When Ti$_4$Zn (I4/mmm, #139) is calculated with HSEsol (remark: doubtful: it relaxed to a cell whose proportions differ from the given one's by over 8%), the lowest optical phonon frequency at Γ (imaginary shown as negative) is 155.3 cm-1.
We ran r²SCAN+D4 on ordered BaSe$_{0.25}$Te$_{0.75}$ (Pmmm, #47) (biaxial ε$_∥$ = -0.8%, (001) plane) and found that its lowest optical phonon frequency at Γ (imaginary shown as negative) is 42.59 cm-1, its average high-frequency dielectric constant is 5.258 and its directionally averaged long-wavelength refractive index is 2.293.
We ran HSE06 on SrPdAg$_4$ (F$\bar{4}$3m, #216) and found that its lowest optical phonon frequency at Γ (imaginary shown as negative) is 28.15 cm-1.
When SrLaO4 (Cm) (+1.5% biaxial strain in the (100) plane) is calculated with r2SCAN, the lowest optical phonon frequency at Γ (imaginary shown as negative) is 97.76 cm-1.
We ran HSE12s on GeSiC (P-3m1) and found that its lowest optical phonon frequency at Γ (imaginary shown as negative) is 107.6 cm-1.
We ran r2SCAN on InAlMo2O8 (P-3m1) and found that its lowest optical phonon frequency at Γ (imaginary shown as negative) is 20.52 cm-1, its average high-frequency dielectric constant is 3.490, its directionally averaged long-wavelength refractive index is 1.868 and its n$_e$ − n$_o$ is -0.090.
When Pt$_2$Cu (I4/mmm, #139) is calculated with BEEF-vdW, the lowest optical phonon frequency at Γ (imaginary shown as negative) is 88.72 cm-1.
When ordered Sc$_4$ZrZn$_{0.5}$Hg$_{0.5}$ (I4/mmm, #139) (+2% axial strain along [110] at fixed cross-section) is calculated with r2SCAN, the lowest optical phonon frequency at Γ (imaginary shown as negative) is 58.31 cm-1.
In experiments on unstrained AgCl (NaCl type, Fm-3m), the electronic permittivity is 4 (infrared reflectivity oscillator fit). In experiments on unstrained AgCl (chlorargyrite, Fm-3m), the refractive index is 2.071 (at 589 nm). We ran r2SCAN on rock-salt AgCl (Fm-3m) (+1.6% uniaxial strain along [111], other dimensions held) and found that its lowest optical phonon frequency at Γ (imaginary shown as negative) is 107.1 cm-1, its average high-frequency dielectric constant is 4.477, its directionally averaged long-wavelength refractive index is 2.116 and its n$_e$ − n$_o$ is 0.010.
We ran PBEsol on K$_2$YO$_6$Br (Fm$\bar{3}$m, #225) and found that its lowest optical phonon frequency at Γ (imaginary shown as negative) is 125.4 cm-1 and its n$_e$ − n$_o$ is 0.000.
We ran PBEsol on SrLaTi$_2$O$_6$ (I$\bar{4}$2m, #121) and found that its lowest optical phonon frequency at Γ (imaginary shown as negative) is -41.28 cm-1.
We ran PET-OMat-S (machine-learned potential) on Ag$_4$SnIn (P4/mmm, #123) and found that its lowest optical phonon frequency at Γ (imaginary shown as negative) is 48.19 cm-1.